Simulation summary

* HfTiC [C2/m]: r2SCAN meta-GGA incompressibility 138 GPa
* LaPt4Ga6 [P-6m2, hexagonal]: r2SCAN meta-GGA incompressibility 143 GPa
* ordered Hg0.5Cd0.5Te [C2/m, monoclinic]: r2SCAN meta-GGA incompressibility 20 GPa
* CdBeO2 [I-42d]: r2SCAN+rVV10 incompressibility 157 GPa
* V5Mn6Ga [Immm, orthorhombic], ISPIN = 1: r2SCAN meta-GGA incompressibility 250 GPa
* Zr2V3Si4 [Pnma, orthorhombic]: r2SCAN meta-GGA incompressibility 176 GPa
* ScAsSe [Pnma, orthorhombic]: r2SCAN meta-GGA incompressibility 84 GPa
* β-Li3PO4: r2SCAN meta-GGA incompressibility 77 GPa